Q: What does hybrid DFT (HSE06) give for YCr2MoO6 (space group R3)?
A: The calculated E<sub>g</sub> is 2.50 eV.

Q: What does hybrid DFT (HSE06) give for BaMnGe2S6 (space group C2/c)?
A: The calculated E<sub>g</sub> is 2.33 eV.

Task: estimate the hybrid DFT (HSE06) result for ordered SnTe<sub>0.75</sub>S<sub>0.25</sub> (space group R-3m).
Answer: calculated E<sub>g</sub> 0.00 eV

Q: What does hybrid DFT (HSE06) give for Ni2Pt3O8 (space group C2/m)?
A: The calculated E<sub>g</sub> is 2.78 eV.

Task: estimate the hybrid DFT (HSE06) result for ZnB₉N (space group R3̄m, no. 166).
Answer: calculated E<sub>g</sub> 1.28 eV

Q: What does hybrid DFT (HSE06) give for K<sub>2</sub>CeYSe<sub>4</sub> (space group P2/m)?
A: The calculated E<sub>g</sub> is 2.81 eV.

Task: estimate the hybrid DFT (HSE06) result for ordered Sn<sub>0.5</sub>Si<sub>0.5</sub>Se<sub>2</sub> (space group P-42c).
Answer: calculated E<sub>g</sub> 1.23 eV

Q: What does DFT (r2SCAN) give for Sc<sub>5</sub>NiCu<sub>4</sub> (space group P4/mmm)?
A: The calculated E<sub>g</sub> is 0.00 eV.

Q: What does hybrid DFT (HSE06) give for Na<sub>3</sub>Tm<sub>3</sub>TeSe<sub>8</sub> (space group R-3m) (remark: 4f levels left out)?
A: The calculated E<sub>g</sub> is 1.98 eV.

Q: What does hybrid DFT (HSE06) give for NiMn(PO<sub>4</sub>)<sub>2</sub> (space group R3)?
A: The calculated E<sub>g</sub> is 2.13 eV.

Task: estimate the DFT (r2SCAN) result for Mn<sub>2</sub>FeZn (space group P4mm).
Answer: calculated E<sub>g</sub> 0.00 eV

Q: What does hybrid DFT (HSE06) give for C<sub>11</sub>H<sub>13</sub>ON<sub>4</sub>Cl (space group P1)?
A: The calculated E<sub>g</sub> is 4.13 eV.